First-principles data

Crystal & Symmetry & System & Theory & Remark & Distance from the La atom to its nearest neighbour, C (charge +2) [Å] & Displacement of the La atom from the lattice site (charge +2) [Å] \\
\hline
3C-SiC & F-43m & La on Si's site & DD-RSH-CAM & this charge state isn't settled & 2.30 & 0.22 \\